Simulation summary

HISS predicts that a C dangling bond (backed by three Si, a C adatom over a second-layer C) with added SH near the interface of SiO2 on the polar faces of 4H-SiC (0.4 Å into the amorphous SiO2 from interface 1, the Si face, (0001), of 4H-SiC against SiO2) (remark: one site in one model; shallow levels aren't counted; a lower structure may be missing; the passivant also bonds to other atoms; the defect moves or rebonds away from this site; a nearby site is lower; a lower state of another sort isn't counted; its depth differs with its charge) has an equilibrium defect charge at E_F − E_V = 0, referenced to the 4H-SiC valence band of 2 e and a stable defect charge in the n-type limit (E_F = E_CBM) of 4H-SiC of 0.00 e.